DFT results

Within optB86b-vdW, MgCr5S8 [I-4m2] is found to have a density of states within about 0.4 eV of the Fermi energy of 0.330 states/eV per atom, a spin polarization near the Fermi level of 89.64 % and a largest on-site spin moment of 3.387 μ_B.